First-principles data

[GW (G₀W₀@PBEsol)] Y3GaAl3P7 [R3m], at the lattice parameters of In3GaAl3P7: calculated Eg^dir = 1.723 eV
[optB88-vdW] SrAl2TiO6 [R32]: calculated Eg^dir = 1.948 eV
[HSE06+D3(BJ)] C12H6Se6 [C2/c], at 6 GPa (remark: doubtful: the cell isn't fully relaxed): calculated Eg^dir = 1.362 eV
[r²SCAN+D3(BJ)] InSbS3 [P3m1], at the lattice parameters of InSbSe3: calculated Eg^dir = 1.311 eV